First-principles data

## BaAg2SiTe2Se2 (space group C2)
r2SCAN+rVV10 shifted to the HSE06 gap results
theoretical energy difference ΔE (absorption onset minus band gap): 1.33 eV
optical absorption edge at 10 μm⁻¹ (direct transitions only): 2.78 eV
α_dir(589 nm): 1.0 per μm
ideal solar cell efficiency for a 0.5 μm thick absorber with direct absorption only: 9.5 %

## FrAs4O6Cl (space group P6/mmm)
r2SCAN+rVV10 results
number of 3p electrons per chlorine atom in filled states: 5.7
occupied Cl 3p band center relative to the valence band maximum: -0.97 eV